formula, symmetry, method, result
AgScSe2, "R-3m, #166", r2SCAN+rVV10, cell volume per atom 21.7 Å³/atom
BaCuInSe3, "Cmcm, #63", r²SCAN, "m*_DOS,e 0.14 m₀; lightest principal electron mass 0.13 m₀; heaviest principal electron mass 0.20 m₀; vertical energy gap from the conduction band edge to the next band up 1.53 eV; density of states effective mass of holes m_dh 2.78 m₀; effective hole mass m_h* along the direction of smallest mass 0.70 m₀"
ScGaO3, C2/m, r²SCAN, crystallographic density D_x 4.59 g/cm3; ΔE vs. competing phases 0 meV per atom; cohesive energy 6.05 eV/atom
LuSCl, Pmmn, r2SCAN+rVV10, calculated E_g 3.15 eV